We ran r2SCAN+U on rhombohedral Li14Cu2Os7Ta9O48 [R3, #146] and found that its shear modulus is 101 GPa and its Young's modulus is 250 GPa.
We ran DFT (r2SCAN) on tetragonal Co2PdSn2 [I4/mmm, #139] and found that its largest atomic moment is 1.80 μB, its magnetisation is 0.46 T, its size of the spin polarisation at Fermi level is 57 % and its lead of parallel spins over the best other order is 7 meV per magnetic atom.
We ran DFT (r2SCAN) on monoclinic ScRh3O6 [Pc, #7] and found that its density is 7.17 g/cm³, its energy above competing phases is 39 meV/atom and its cohesive energy is 5.33 eV/atom.
We ran r2SCAN+rVV10 on CoGa2VTe6 [P2/m] and found that its density is 6.39 g/cm³, its cohesive energy is 3.41 eV/atom and its states at Fermi level is 0.171 per eV per atom.
We ran r2SCAN+U on triclinic Cu2V3O6 [P-1, #2] and found that its density is 4.69 g/cm³ and its energy above competing phases is 86 meV/atom.
We ran DFT (r2SCAN) on orthorhombic SrAgNbO4 [Cmcm, #63] and found that its net moment is 0.00 μB per atom.
When tetragonal ScVN2 [I4_1/amd, #141] is calculated with DFT (r2SCAN), the volume is 10.1 Å³ per atom.
When Fe3Ga5O12 [P-6m2] is calculated with DFT (r2SCAN), the energy of formation is -1.83 eV per atom.
We ran r2SCAN+U on orthorhombic LaCu2O3 [Cmmm, #65] and found that its density is 6.48 g/cm³, its energy above competing phases is 167 meV/atom and its states at Fermi level is 0.13 per eV per atom.
We ran DFT (r2SCAN) on Sr4SiSe2 [Pnma] and found that its energy of formation is -1.43 eV per atom.
When monoclinic Mo3O5 [P2_1/c, #14] is calculated with r2SCAN+U, the volume is 11.8 Å³ per atom.
When the (111) surface of Fe2VGa [Fm-3m] is calculated with DFT (r2SCAN), the surface energy is 2.39 J/m².
When trigonal NiTiTe2 [P-3m1, #164] is calculated with r2SCAN+rVV10, the energy of formation is -0.51 eV per atom.
When CaMgBe4P4 [I-4m2] is calculated with AFQMC on cohesion (with the RPA's size correction), the cohesive energy by AFQMC is 3.81 eV per atom and the share of the cohesive energy that comes from correlation is 37 %.
When HfTi3O5 [P-1] is calculated with r2SCAN+U, the largest atomic moment is 1.22 μB and the magnetisation is 0.00 T.
When the (2 2 1) face of orthorhombic Mn2C [Pbcn, #60] is calculated with DFT (r2SCAN), the work function is 3.65 eV.